Calculated properties

CsNa₂AsSe₄ (I4̄2m); hybrid DFT (HSE06); heat of formation -0.9 eV/atom
monoclinic AgCNS; DFT (r2SCAN); shortest S nearest-neighbour distance 1.638 Å; d_max from S to its first coordination shell 1.638 Å
InAlPSb (P2₁/m), +1% biaxial strain in the (001) plane; DFT (r2SCAN); volume 23 Å^3/atom
ordered AlP₀.₅As₀.₅ (R3m); DFT (r2SCAN); total-energy difference E − E(ordered I4̄2d) 5.197 meV per atom